Calculated properties

Task: estimate the r2SCAN result for an O atom (bonded to 1 In and 2 Ga at 1.82 to 2.27 Å) in low-density a-InGaZnO4 (ρ = 4.75 g/cm³) (defect-free, quenched sample 5) (remark: such values missed their lab check; a learned potential made the glass).
Answer: oxygen-17 quadrupolar coupling C_Q 4.61 MHz and η_Q 0.71